Simulation summary

1. hexagonal TiNbN2 in P-6m2, #187: PBE mean atomic volume 10.2 Å³ per atom
2. tetragonal ReMoO6 in P4212, #90: HSE06 theoretical electronic band gap 0.00 eV
3. orthorhombic SrCo4BiO7 in Cmc21, #36: PBE+U magnetic moment per atom 0.01 μB per atom
4. hexagonal CrMo3N4 in P63mc, #186, at p = 5 GPa: PBEsol mean atomic volume 9.3 Å³ per atom
5. cubic perovskite strontium hafnate: PBEsol ρ 7.591 g cm⁻³, cell parameter a 4.096 Å [expt.: a = 4.08 Å (E2_1 (perovskite type)); SrHfO3 (perovskite): density 7.74 g/cm³ (from unit-cell volume)]
6. trigonal Sn3PtTe8 in P-3m1, #164: rVV10 electronic DOS in a window of about ±0.4 eV centered on the Fermi energy 0.588 states/eV per atom
7. LiF (lithium fluoride), at p = 10 GPa: rSCAN theoretical electronic band gap 11.70 eV [expt.: LiF (Fm-3m) at ambient pressure: band gap 13.6 eV (direct, at zone centre)]
8. rhombohedral InGaAl2O6 in R3, #146, +2% strain applied along the [0001] axis: HSE06@PBE theoretical electronic band gap 4.93 eV
9. cubic Ba2AsSbS6 in Fm-3m, #225: PET-OMat-S (machine-learned potential) Hill shear modulus 32.61 GPa, aggregate Young's modulus Y (VRH) 82.16 GPa, elastic modulus C11 109.2 GPa, elastic modulus C12 30.83 GPa, elastic modulus C44 28.83 GPa
10. cubic double perovskite BYNO: MACE-MPA-0 (machine-learned potential) B_0 133 GPa
11. rhombohedral In2AlGaO6 in R3, #146, biaxially strained by +1% in the (0001) plane: PBEsol lattice strain Δd/d_0 of the (0001) planes -0.798 %
12. monoclinic CuZnV2O7 in C2, #5: r2SCAN highest spin magnetic moment among all atomic sites 0.660 μB
13. trigonal InAl3B2N6 in P3m1, #156: r2SCAN (remark: doubtful: it includes the strain energy of another functional's geometry) E_form -0.82 eV/atom
14. trigonal Mg2ZnO3 in P-3m1, #164, -1.5% [0001] uniaxial strain, lateral dimensions fixed: PBEsol+D3(BJ) elastic strain energy 2.257 meV atom⁻¹, uniaxial normal stress (compression negative) -5.245 GPa
15. rhombohedral Li4AgCl5 in R-3m, #166: PBE (remark: without LO-TO splitting) top zone-centre optical mode 377 1/cm
16. WTiO4 in Cmmm, -0.5% uniaxial strain along [001]: PBE mean atomic volume 11.0 Å³ per atom
17. trigonal MgZn4O5 in P3m1, #156, biaxially strained by +0.5% in the (0001) plane: MACE-MPA-0 (machine-learned potential) mean atomic volume 12.4 Å³ per atom
18. D019 Zr3Al: PBEsol theoretical electronic band gap 0.00 eV [expt.: Zr3Al (Pm-3m): band gap 0 eV (a metal, no gap)]
19. trigonal SrAl2Si2 in P-3m1, #164: PET-OMat-S (machine-learned potential) mean atomic volume 22.9 Å³ per atom
20. orthorhombic ZrTiO4 (zirconium titanate) in Pmma, #51, biaxially strained by -1.5% in the (001) plane: PBE elastic strain energy 4.607 meV atom⁻¹, half-trace of the in-plane stress tensor (compression negative) -3.751 GPa
21. cubic NaAsF6 (sodium hexafluoroarsenate) in Fm-3m, #225: rev-vdW-DF2 (remark: doubtful) m_h* (harmonic average over directions) 5.369 mₑ
22. orthorhombic GeWO5 in Pmma, #51: PBE mean atomic volume 11.1 Å³ per atom
23. PdCoGaAl in P4mm, at 8 GPa: PBEsol magnetic moment per atom 0.11 μB per atom
24. rocksalt calcium telluride in Fm-3m, #225, +1% strain applied along the [001] axis: HSE06@PBE theoretical minimum direct band gap 3.558 eV